With RPBE on r2SCAN+rVV10 geometries, we obtain for one Co adatom on unsupported graphene with a double vacancy whose 4 dangling bonds are each capped by one H (remark: not checked against measurements; a trap on the path costs more to leave; assumes that the spin changes freely) a permeation barrier across the sheet, referenced to the landing site of 0.56 eV.
Calculations on the gas-phase dissociation CF3OCHF2⁻ (in loosely held pieces) → CF3O⁻ + CHF2 (parent molecule: difluoromethyl trifluoromethyl ether) with ωB97M-V//ωB97X-D3(BJ) (remark: not checked against measurements) yield a 0 K dissociation energy of 0.50 eV.